Simulation summary

vdW-DF-cx gives MnBr2 [P-3m1, trigonal] a lattice constant a of 3.806 Å and a lattice constant c of 6.269 Å. In the lab, it shows a = 3.868 Å (CdI2 type).